Q: What does r2SCAN give for PtIn (space group P6_3/mmc)?
A: The cell volume per atom is 20.3 Å³ per atom.

Task: estimate the r2SCAN result for SrAgBi (space group P4/nmm).
Answer: E_form -0.68 eV per atom

Q: What does the Bethe-Salpeter equation (on r2SCAN's bands, from HSE06's gap) give for SnB2O3F2 (space group P31m) (gap: HSE06)?
A: The energy of the lowest optically active exciton (with Eg from HSE06) is 5.09 eV.

Task: estimate the r2SCAN+rVV10 result for RbNa2Ag3Sb2 (space group R-3m).
Answer: E_form -0.36 eV per atom

Q: What does r2SCAN give for BaSnAs2O6 (space group R-3m)?
A: The E_form is -1.92 eV per atom.

Q: What does vdW-DF-cx give for Hf2Br6Cl (space group C2/m)?
A: The magnetic moment is 0.00 μB/atom.

Task: estimate the r2SCAN result for Ni7Sb2As6 (space group P-3m1).
Answer: volumetric mass density 7.86 g/cm³, cohesive energy (E_coh) 3.91 eV per atom and electronic density of states at the Fermi level N(EF) 0.497 per eV per atom

Task: estimate the r2SCAN+rVV10 result for a thallium dopant on a lead site (Tl(Pb)) in PbThI6 (space group P2_1/m).
Answer: emission FWHM at room temperature 0.50 eV and HR factor of the defect 64.9

Task: estimate the HSE06 result for La2ZnO3S (space group R3m).
Answer: computed Eg 4.19 eV

Q: What does r2SCAN hyperfine tensor give for the NV⁻ center in diamond under (+2, +0.6, 0)% strain?
A: The ¹³C dipolar hyperfine coupling b at C1 is 28.9 MHz.

Q: What does r2SCAN give for sodium hexafluorozirconate(IV) (space group Pmn2_1)?
A: The magnetic moment is 0.00 μB/atom.

Q: What does DD-r2SCANH with spin-orbit coupling give for sulvanite Cu3VS4?
A: The Eg^dir − Eg (DD-r2SCANH) is 0.38 eV.

Q: What does PBEsol give for AgBe71 (space group P-62m)?
A: The magnetic moment is 0.00 μB/atom.

Task: estimate the r2SCAN result for NpCdSn2 (space group P4/mmm).
Answer: ΔE vs. competing phases -8 meV per atom and electronic density of states at the Fermi level N(EF) 0.51 per eV per atom

Q: What does r2SCAN give for cubic potassium hexabromostannate(IV) (space group Fm-3m)?
A: The magnetic moment is 0.00 μB/atom.

Task: estimate the VASP (PBEsol) result for GaAs grown in a hydrogen ambient (10^−1 bar, 1000 °C, anion share 0.6) with Be at a doping level of 10^19.9 cm⁻³ and given a post-growth anneal at 550 °C.
Answer: log10 p (cm^-3) 19.90, log10 of the compensating charge concentration in cm⁻³ 15.84, base-10 logarithm of the equilibrium solubility in cm⁻³ 20.94 and supersaturation Δμ -0.673 eV

Task: estimate the r2SCAN result for K5GdO4 (space group Pmmn).
Answer: cell volume per atom 22.3 Å³ per atom

Task: estimate the r2SCAN result for MgFe2Ge2 (space group I4/mmm).
Answer: cell volume per atom 15.4 Å³ per atom

Task: estimate the r2SCAN result for Ba3Sc2O5Se (space group P4/mmm).
Answer: volumetric mass density 5.47 g/cm³, ΔE vs. competing phases -13 meV per atom and cohesive energy (E_coh) 6.07 eV per atom

Task: estimate the HSE06 result for Lu6WO12 (space group R-3).
Answer: computed Eg 4.34 eV

Task: estimate the r2SCAN result for interstitial hydrogen (H(i)) in ReAlSi (space group Pnma).
Answer: binding energy of a single interstitial H atom -1.45 eV, excess volume of the cell with one added H atom over the pristine cell 3.4 Å3 and change in the cell's net magnetic moment due to a single hydrogen interstitial 0.00 Bohr magnetons

Task: estimate the r2SCAN+rVV10 result for β-silver vanadium trioxide (space group Cm).
Answer: magnetic moment 0.00 μB/atom

Task: estimate the r2SCAN+rVV10 result for Y2CuO2Cl3 (space group P3m1).
Answer: E_form -2.75 eV per atom

Q: What does r2SCAN give for dicalcium nitride hydride (space group Fd-3m)?
A: The volumetric mass density is 2.48 g/cm³, the ΔE vs. competing phases is -44 meV per atom and the cohesive energy (E_coh) is 3.77 eV per atom.